DFT results

[MS2] fluorite-type cobalt disilicide, applied [110]–[001] shear of +6.75%: density of states within about 0.2 eV of the Fermi energy = 0.348 states/eV per atom, average band velocity magnitude at EF = 7.219 10⁵ m/s
[r2SCAN+rVV10] Pt2Co2GeSi3 (Pm): density of states within about 0.2 eV of the Fermi energy = 0.199 states/eV per atom
[PBEsol] ZrNbCN (P4/mmm), +2.4% isotropic strain within the (001) plane: density of states within about 0.2 eV of the Fermi energy = 0.369 states/eV per atom, average band velocity magnitude at EF = 7.763 10⁵ m/s, strain energy per atom = 28.26 meV per atom, average in-plane normal stress (+ tensile, − compressive) = 15.69 GPa
[r2SCAN] MoFeGa (I4mm), ε_[001] = +2.4%, uniaxial (remark: doubtful): density of states within about 0.2 eV of the Fermi energy = 0.696 states/eV per atom, average band velocity magnitude at EF = 3.128 10⁵ m/s
[PBE] KSrWNbO₆ (F4̄3m): density of states within about 0.2 eV of the Fermi energy = 0.243 states/eV per atom
[PBEsol] Ni₃Pd (R3̄m): density of states within about 0.2 eV of the Fermi energy = 1.634 states/eV per atom, average band velocity magnitude at EF = 2.581 10⁵ m/s, spin polarization around the Fermi energy = -76.19 %, largest local magnetic moment (spin contribution) = 0.707 μB
[PBE] GaZn (P6̄m2), fixed CdZn cell: density of states within about 0.2 eV of the Fermi energy = 0.382 states/eV per atom
[r2SCAN] LaNi₂Ge₂ (I4/mmm): density of states within about 0.2 eV of the Fermi energy = 0.749 states/eV per atom
[PBE] A15 Nb₃Ga (Pm3̄n): density of states within about 0.2 eV of the Fermi energy = 1.555 states/eV per atom
[PBE] EuMn₂Sb₂ (P3m1), under 6 GPa pressure (remark: doubtful: the average over energy may be far from the value at the Fermi level itself, and can even change the other way): density of states within about 0.2 eV of the Fermi energy = 0.875 states/eV per atom, spin polarization around the Fermi energy = 48.15 %
[PBE] NiBi₂ (C2/m), -0.8% isotropic strain within the (001) plane: density of states within about 0.2 eV of the Fermi energy = 0.477 states/eV per atom, strain energy per atom = 0.822 meV per atom, average in-plane normal stress (+ tensile, − compressive) = -0.639 GPa
[r2SCAN] rock-salt yttrium monosulphide: density of states within about 0.2 eV of the Fermi energy = 0.435 states/eV per atom, average band velocity magnitude at EF = 9.147 10⁵ m/s
[PBEsol] TaC₂ (P6/mmm): density of states within about 0.2 eV of the Fermi energy = 0.456 states/eV per atom, average band velocity magnitude at EF = 7.690 10⁵ m/s
[PBE+D3(BJ)] PtMoSe₂Te₂ (P3m1): density of states within about 0.2 eV of the Fermi energy = 0.469 states/eV per atom, Voigt–Reuss–Hill shear modulus = 27.19 GPa, Hill Young's modulus EH = 68.28 GPa, second-order elastic constant C11 = 104.3 GPa, second-order elastic constant C12 = 30.40 GPa, second-order elastic constant C13 = 26.96 GPa
[PBEsol] VMnP (P4/nmm), +2% isotropic strain within the (110) plane: density of states within about 0.2 eV of the Fermi energy = 0.818 states/eV per atom, spin polarization around the Fermi energy = -25.44 %, largest local magnetic moment (spin contribution) = 1.573 μB
[SCAN] InBAsP (Pmm2) (remark: doubtful): density of states within about 0.2 eV of the Fermi energy = 0.040 states/eV per atom
[PBEsol] TaCu (P4/nmm): density of states within about 0.2 eV of the Fermi energy = 0.940 states/eV per atom, average band velocity magnitude at EF = 3.168 10⁵ m/s
[LDA] HfSnSe₄ (P4/mmm), under 4 GPa pressure: density of states within about 0.2 eV of the Fermi energy = 0.535 states/eV per atom
[r2SCAN+rVV10] C40 tantalum digermanide: density of states within about 0.2 eV of the Fermi energy = 0.354 states/eV per atom
[r2SCAN] CoRuAl₂ (P4/mmm), ε_[001] = -1.5%, uniaxial: density of states within about 0.2 eV of the Fermi energy = 0.493 states/eV per atom, average band velocity magnitude at EF = 4.381 10⁵ m/s
[revPBE] PdNi₆ (Immm): density of states within about 0.2 eV of the Fermi energy = 1.591 states/eV per atom, spin polarization around the Fermi energy = -80.80 %, largest local magnetic moment (spin contribution) = 0.692 μB
[r2SCAN] NdFeAuSi3 (P-6m2) (remark: doubtful: the average over energy may be far from the value at the Fermi level itself, and can even change the other way): density of states within about 0.2 eV of the Fermi energy = 1.142 states/eV per atom
[PBE+D4] BiInO₂Te (I4mm): density of states within about 0.2 eV of the Fermi energy = 0.191 states/eV per atom
[r2SCAN] BaAg₅ (P6/mmm), fixed BaPt₅ cell: density of states within about 0.2 eV of the Fermi energy = 0.447 states/eV per atom
[PBEsol] γ′-Fe₄C, ε_[110] = +2.4%, uniaxial: density of states within about 0.2 eV of the Fermi energy = 1.013 states/eV per atom, spin polarization around the Fermi energy = -73.76 %, largest local magnetic moment (spin contribution) = 2.974 μB
[PW91] NbMoN₂ (P6̄m2), +1% isotropic strain within the (0001) plane: density of states within about 0.2 eV of the Fermi energy = 0.477 states/eV per atom, average band velocity magnitude at EF = 3.731 10⁵ m/s, strain energy per atom = 4.250 meV per atom, average in-plane normal stress (+ tensile, − compressive) = 6.474 GPa
[r2SCAN] TaW (P2/m), ε_[100] = +0.5%, uniaxial: density of states within about 0.2 eV of the Fermi energy = 0.730 states/eV per atom, strain energy per atom = 0.243 meV per atom, uniaxial normal stress (compression negative) = 0.918 GPa
[WC] Ti₂Pt₂S₄Te₃Se, nanosheet, fixed Sn₂Pt₂S₄Te₃Se cell (remark: doubtful): density of states within about 0.2 eV of the Fermi energy = 0.266 states/eV per atom
[MS2] Al₂Cu (P3̄m1): density of states within about 0.2 eV of the Fermi energy = 0.265 states/eV per atom, average band velocity magnitude at EF = 9.489 10⁵ m/s
[r2SCAN] NbSnTe₄, nanosheet: density of states within about 0.2 eV of the Fermi energy = 0.277 states/eV per atom
[PBE] BaNb3O6 (R3m): density of states within about 0.2 eV of the Fermi energy = 0.337 states/eV per atom
[PBEsol] ScMoGa2 (Pmm2), +2% biaxial strain in the (001) plane: density of states within about 0.2 eV of the Fermi energy = 0.698 states/eV per atom, average band velocity magnitude at EF = 3.144 10⁵ m/s, strain energy per atom = 8.798 meV per atom, average in-plane normal stress (+ tensile, − compressive) = 4.217 GPa